At the r2SCAN meta-GGA level, SnAu4Ag3 (space group I4/mmm, No. 139) shows a states at Fermi level with spin-orbit coupling of 0.26 per eV per atom.
According to r2SCAN meta-GGA, Fe4WMg (space group F-43m, No. 216) has a states at Fermi level with spin-orbit coupling of 0.51 per eV per atom and a cohesive energy with spin-orbit coupling of 4.42 eV/atom.
At the r2SCAN meta-GGA level, Sc2CSb (space group P63/mmc) shows a states at Fermi level with spin-orbit coupling of 0.27 per eV per atom.
At the r2SCAN meta-GGA level, PtRhSb2 (space group P-3m1, No. 164) shows a states at Fermi level with spin-orbit coupling of 0.45 per eV per atom.